{"formula": "reaction Si2H6* → 2 SiH3* on Co/Si-terminated CoSi(100) precovered with 2.6 acac per nm²", "case": "1.56 nm² cell, acac: acetylacetonate", "xc": "rev-vdW-DF2", "remark": "the barrier may be too high, as the path starts above the reactants' lowest state", "Si-Si distance in the transition state (breaking bond) [Å]": 3.40, "magnitude of the transition state's imaginary frequency (rigid slab) [cm-1]": 97, "net Bader charge on the adsorbate in the transition state [e]": 0.12, "zero-point correction to the forward barrier [eV]": 0.02}
{"formula": "adsorption structure of SiI4 on unterminated cubic TaN(100), distorted", "case": "0.65 intact molecules per nm²", "xc": "rev-vdW-DF2", "remark": "the same calculation in r2SCAN+rVV10 missed its lab check; partly dissociated, with a bond stretched by over 18%; the thin slab distorts; the surface is metastable, as it has a lower form; at best metastable, as a reacted form is lower in r2SCAN+rVV10", "adsorption energy (negative if bound) [eV]": -4.62}
{"formula": "rutile TiO2", "sg": "P42/mnm", "case": "Ni on Ti's site, net spin 1 μB at charge -1 and 2 μB at charge -2", "xc": "r2SCAN + one-dimensional multiphonon theory with HSE06 coupling", "remark": "the carrier changes its orbital on the way; depends on the cell's size; such values missed their lab check badly, and real capture can be far faster", "direct multiphonon capture cross-section at 300 K (electron capture at charge -1) [cm²]": 1.6e-16}
{"formula": "amorphous 3:1:1 indium-gallium-zinc oxide", "case": "In atom (neighbours O at 2.05, 2.06, 2.11, 2.14 and 2.60 Å; nearest metal Ga at 3.09 Å; 2.29 Å from the defect) at an O vacancy with one H 2.9 Å away (charge 0; as H on metal; the missing O was bonded to 2 In, 1 Ga and 1 Zn; the metals nearest to the vacant site are Ga at 1.6 Å, In at 2.2 Å, In at 2.3 Å, Zn at 2.4 Å and Ga at 3.2 Å)", "xc": "LAK on r2SCAN geometries", "remark": "a learned potential made the glass; the structure isn't a minimum in HSE06; it may ionize in a larger cell; this form is never the stable one in HSE06", "net s spin on the atom (in its PAW sphere) [electrons]": 0.001, "net p spin on the atom (in its PAW sphere) [electrons]": -0.001, "net d spin on the atom (in its PAW sphere) [electrons]": 0.003}
{"formula": "amorphous In-Ga oxide (In:Ga = 1:2)", "case": "In atom (bonded to 6 O at 2.11 to 2.47 Å), defect-free, quenched sample 5", "xc": "DFT (r2SCAN)", "remark": "such values missed their lab check, which had only other elements; a learned potential made the glass", "quadrupole coupling C_Q of ¹¹⁵In [MHz]": 282, "field-gradient asymmetry η": 0.27}
{"formula": "amorphous 2:1:1 indium-gallium-zinc oxide", "case": "Ga atom (bonded to 4 O; 3.77 Å from the defect) at an O vacancy with one H 3.4 Å away (charge -1; as H on metal; the missing O was bonded to 3 In and 1 Zn; the metals nearest to the vacant site are Ga at 1.6 Å, In at 1.7 Å, In at 2.4 Å, Zn at 3.0 Å and In at 3.6 Å)", "xc": "LAK on r2SCAN geometries", "remark": "such values missed their lab check; a learned potential made the glass; metals trap two of the electrons, and in HSE06 such forms are almost never as stable as charge +1", "quadrupole coupling C_Q of ⁷¹Ga [MHz]": 19.2}
{"formula": "non-crystalline Ga2O3", "case": "O atom (bonded to 3 Ga; 3.46 Å from the defect) at an O vacancy (charge +2; the missing O was bonded to 4 Ga; nearest metals Ga at 2.1 Å, Ga at 2.2 Å, Ga at 2.3 Å, Ga at 2.5 Å and Ga at 3.4 Å)", "xc": "DFT (r2SCAN)", "remark": "not checked against measurements; a learned potential made the glass; without the cell's charged background, about 0.2 eV higher per unit of positive charge; with the core hole its sign may differ", "initial-state O 1s binding-energy shift (relative to its element's mean in the defect-free film) [eV]": -0.12, "initial-state O 1s binding-energy shift (relative to the same atom without the defect) [eV]": 0.18}
{"formula": "low-cristobalite SiO2(101) (single-silanol coverage: 4.9 nm⁻²)", "case": "band of the Mo-Cl stretch of Cl bonded to Mo (one mode per cell) at the reacting site after the step O-MoCl4* + AlMe3 → O-MoMeCl3* + AlMe2Cl (earlier: MoCl5 binds at O-H and loses Cl as HCl), cell area 1.6 nm²", "xc": "DFT-PBEsol", "remark": "the product may have lower forms", "mean length of the stretching bonds [Å]": 2.256}
{"formula": "hydroxylated monoclinic HfO2(-111), with 2.3 terminal OH and 2.3 bridging OH per nm²", "case": "surface Hf atom (bonded to 6 O, and to O of the adsorbate; 1.8 Å below the adsorbate-free surface's top heavy atom) beside the adsorbed product of the step O-H* + O-Ti(OiPr)3* → (O)2Ti(OiPr)2* + iPrOH (earlier: Ti(OiPr)4 binds at O-H and loses OiPr as iPrOH), coverage 0.76 per nm²", "xc": "r2SCAN+rVV10", "remark": "the product may have lower forms", "shortest bond length Hf-O [Å]": 2.09, "longest bond length Hf-O [Å]": 2.27, "bond length Hf-O (to the adsorbate) [Å]": 2.18}
{"formula": "Si3H8 adsorbed on Si-terminated MnP-type RhSi(011) (axes b < a < c) precovered with 4.4 PF3 per nm²", "case": "surface cell area 1.58 nm²", "xc": "optB88-vdW//rev-vdW-DF2", "remark": "the same calculation in rev-vdW-DF2 missed its lab check on clean surfaces; it may split as it lands; an adsorbed state may be short-lived; it binds differently on the clean surface", "change in adsorption energy from the clean surface (positive if weaker) [eV]": 0.30}
{"formula": "W2C", "sg": "P-31m", "case": "interstitial vanadium diffusion", "xc": "optB86b-vdW on r2SCAN geometries", "remark": "not checked against measurements", "migration barrier (within the (001) plane) [eV]": 1.20, "migration barrier (in all three dimensions) [eV]": 2.11, "solution energy at the highest saddle (against bulk V) [eV]": 4.93}
{"formula": "non-crystalline In-Zn oxide of metal composition In:Zn = 2:1", "case": "Zn atom (bonded to 4 O; 3.10 Å from the defect) at an O vacancy holding one H (charge +1; as H on metal; the missing O was bonded to 3 In; nearest metals In at 2.1 Å, In at 2.2 Å, In at 2.5 Å, Zn at 3.1 Å and Zn at 3.1 Å)", "xc": "DFT (r2SCAN)", "remark": "not checked against measurements; a learned potential made the glass; without the cell's charged background, about 0.2 eV higher per unit of positive charge; with the core hole its sign may differ", "initial-state Zn 1s binding-energy shift (relative to its element's mean in the defect-free film) [eV]": -0.18, "initial-state Zn 1s binding-energy shift (relative to the same atom without the defect) [eV]": 0.12}
{"formula": "cubic zinc-blende AlN with 8.33% of the cations substituted by Be and 8.33% by Zr", "case": "stress-free, Al40Be4Zr4N48 SQS supercell, one configuration", "xc": "r2SCAN+rVV10", "remark": "not checked against measurements", "energy relative to the wurtzite phase [meV per formula unit]": 45.4}
{"formula": "Ca and Nb co-doped wurtzite GaN (25% and 12.5% of cation sites, respectively)", "case": "fully relaxed, single Ga30Ca12Nb6N48 SQS, single domain", "xc": "DFT (LDA)", "remark": "the same calculation in r2SCAN+rVV10 missed its lab check; functionals disagree widely", "piezoelectric constant d33 [pm/V]": 9.4, "piezoelectric constant d33,f of a clamped film (along c) [pm/V]": 3.76}
{"formula": "V2AlC", "sg": "P6_3/mmc", "case": "Mn diffusion by exchange with a vacancy, occupying the Al lattice site, associated with a missing Al atom", "xc": "optB86b-vdW on r2SCAN geometries", "remark": "the same calculation in r2SCAN missed its lab check", "activation energy of diffusion at a fixed vacancy concentration [eV]": 0.97}
{"formula": "P substituting for Si close to the interface of SiO2 with the polar 4H-SiC surfaces", "case": "interface 1 (SiO2 on the silicon face, (0001), of 4H-SiC), 5.8 Å into the 4H-SiC", "xc": "DFT (r2SCAN)", "remark": "one site in one model; shallow levels aren't counted", "stable charge across the gap of 4H-SiC [e]": 1}